compound  symmetry  case  method  remark  ΔE_sub [eV]
GaAl4P5  I-4  Se substituting for P (next to 4 Al), 1 in 15  PET-OMat-S (machine-learned potential)  -  -0.03
TaMoS2Se2  P3m1  Bi substitutional on Se (next to 3 Mo), sublattice concentration 1/8  MACE-MPA-0 (machine-learned potential)  doubtful: it includes the strain energy of another functional's geometry  1.86
Lu4P2S3  P-6m2  Ge substitutional on P (site 2 of 2), sublattice concentration 1/6  PET-OMat-S (machine-learned potential)  -  1.13
TiTaC2  R-3m  B substitutional on C, sublattice concentration 1/14  DFT-PBEsol  -  0.50
cubic diamond (C)  -  Si substitutional, sublattice concentration 1/54  DFT (LDA)  -  4.38
SrTl  P4/mmm  K substitutional on Sr, (001)-oriented, in-plane biaxial strain of +2.4%, 1 of 16 sites doped  DFT-PBE  doubtful: it includes the strain energy of another functional's geometry  0.91
alpha-Sn  Fd-3m  As substitutional, sublattice concentration 1/32  LAK  doubtful: it includes the strain energy of another functional's geometry  0.35
Ag6AlBi  Pmm2  Si substitutional on Al, sublattice concentration 1/4  MACE-MPA-0 (machine-learned potential)  -  0.95